Computed values

Nb5VN3 (Cm) (+1.5% biaxial strain in the (001) plane, other dimensions held) was studied in GGA-PBE, where its density of states within about 0.2 eV of the Fermi level equals 0.480 states/eV per atom, its energy relative to the unstrained cell equals 10.03 meV/atom and its mean in-plane stress, positive in tension equals 8.082 GPa.
CdSnSb2 (No. 160) (+1.5% [1-100] uniaxial strain) was studied in GGA-PBEsol, where its lattice constant a equals 4.665 Å, its lattice constant c equals 22.21 Å, its density equals 5.718 g/cm³, its mean distance to the nearest neighbour equals 2.785 Å, its shortest distance from Sb to its first shell of neighbours equals 2.735 Å and its longest distance from Sb to its first shell of neighbours equals 2.932 Å.
Pt4SiGe3 (No. 6) was studied in revTPSS, where its volume equals 15.5 Å³/atom.
Within PBE0@PBE, NaAs (No. 19) (under 4 GPa pressure) (remark: doubtful: the cell may not be fully relaxed) is found to have a calculated smallest direct gap of 1.858 eV.
Within PET-OMat-S (machine-learned potential), CrFeCoCd (No. 216) (remark: without LO-TO splitting) is found to have a highest zone-center phonon of 228 cm-1.
PbAl2ZrO6 (No. 123) (under 4 GPa pressure) was studied in GGA-PBEsol, where its change in volume equals -1.829 %.
Within GGA-PBEsol, Al5In3P2N2Sb4 (No. 8) is found to have a mean distance from the N site to its 4 nearest neighbours of 2.090 Å.
ScInB2O6 (R-3) was studied in GGA-PBE, where its calculated smallest direct gap equals 4.432 eV.